{"formula": "Mo(110)-(2×1)-O (θ = 1/2, 3-fold hollow sites)", "case": "surface Mo atom (bonded to O and 10 Mo, and to O of the adsorbate; 1.1 Å below the adsorbate-free surface's top heavy atom) beside intact adsorbed EtCOOH, θ = 0.89 nm⁻²", "xc": "PBEsol ΔSCF on r2SCAN+rVV10 geometries", "remark": "its lab check passed, but had no case like this", "molybdenum 3d5/2 electron binding energy below the Fermi level after calibration against a single experimental peak [eV]": 228.15, "Mo 3d5/2 core-level shift with respect to the substrate line [eV]": 0.26}